When La₃Fe₂N₆ (space group I4/mmm, no. 139) is calculated with r2SCAN, the normalized volume derivative of the magnetic moment, (V/M)(dM/dV) is 0.96 and the bulk modulus (K) is 151 GPa.
We ran r2SCAN on Co₅ZnAl₂B₂ (space group P4/mbm, no. 127) and found that its normalized volume derivative of the magnetic moment, (V/M)(dM/dV) is 5.21 and its bulk modulus (K) is 212 GPa.